First-principles data

bismuth selenoiodide in P2₁/m by rev-vdW-DF2 => hole mass (harmonic mean over directions) 0.935 m_e, shear modulus (Hill average) 7.98 GPa, Young's modulus (Hill average) 20.69 GPa, Poisson's ratio (Hill average) 0.297
6H-SiC in P63mc, +0.75% shear strain between [1-100] and [11-20] by HLE17 (remark: doubtful: the k-points may have missed a band edge, or a crossing of bands) => electron effective mass 0.64 electron masses; vs expt.: unstrained SiC (6H, P63mc): electron mass = 0.69 m_e